DFT results

Task: estimate the HSE06 with spin–orbit coupling result for the junction between InxGa1−xAs (x = 0.5625) and AlAs1−xSbx (x = 0.3125) (substrate: In0.375Al0.625As(001)).
Answer: electron barrier from In0.5625Ga0.4375As into AlAs0.6875Sb0.3125 0.773 eV, hole barrier from In0.5625Ga0.4375As into AlAs0.6875Sb0.3125 0.199 eV, theoretical band gap of In0.5625Ga0.4375As 0.625 eV and theoretical band gap of AlAs0.6875Sb0.3125 1.60 eV

Q: What does HSE06 with spin–orbit coupling give for the junction between InxAl1−xAs (x = 0.4375) and GaAs1−xSbx (x = 0.9375) (substrate: InP(001))?
A: The electron barrier from In0.4375Al0.5625As into GaAs0.0625Sb0.9375 is 0.275 eV, the hole barrier from In0.4375Al0.5625As into GaAs0.0625Sb0.9375 is -1.11 eV, the theoretical band gap of In0.4375Al0.5625As is 1.53 eV and the theoretical band gap of GaAs0.0625Sb0.9375 is 0.688 eV.